N₂ on W(110) precovered with 0.5 ML O in threefold hollow sites, (2×1) cell, molecular adsorbate, areal density 0.88 nm⁻²; r2SCAN+rVV10; minimum N-W distance between adsorbate N and surface W 2.13 Å; largest Δr(N–N) upon adsorption 0.017 Å